DFT results

Tetrakis(dimethylamido)hafnium adsorbed on a full inhibitor layer of pivalic acid (bound by tBuCOOH + OH* → C5H9O2* + H2O; 2.8 per nm²), less one molecule per cell, on amorphous SiO2 with 4.1 OH per nm² (1.45 nm² cell) was studied in transition-state theory on r2SCAN+rVV10 (remark: not checked against measurements; one patch of a glass that a learned potential made; the slab has a lower form; with estimated vibrations), where its Arrhenius desorption activation energy of the intact molecule at 250 °C equals 0.84 eV, its log10(A_des / s⁻¹) for molecular desorption at 250 °C equals 19.1, its decadic logarithm of the molecular desorption rate constant in s⁻¹ at 150 °C equals 9.1, its decadic logarithm of the molecular desorption rate constant in s⁻¹ at 250 °C equals 11.0 and its decadic logarithm of the molecular desorption rate constant in s⁻¹ at 350 °C equals 12.3.
Within transition-state theory on r2SCAN+rVV10, tetrakis(dimethylamido)hafnium adsorbed on a full inhibitor layer of isopropanol (bound by iPrOH → C3H7O* + ½ H2; 3.8 per nm²), less one molecule per cell, on bare Ru(0001) (1.57 nm² cell) (remark: not checked against measurements; it binds more strongly between the inhibitors; rates may be too high at low temperature; the inhibitors move aside, over an unknown barrier; with estimated vibrations) is found to have an Arrhenius desorption activation energy of the intact molecule at 250 °C of 1.27 eV, a log10(A_des / s⁻¹) for molecular desorption at 250 °C of 23.6, a decadic logarithm of the molecular desorption rate constant in s⁻¹ at 150 °C of 8.5 and a decadic logarithm of the molecular desorption rate constant in s⁻¹ at 250 °C of 11.4.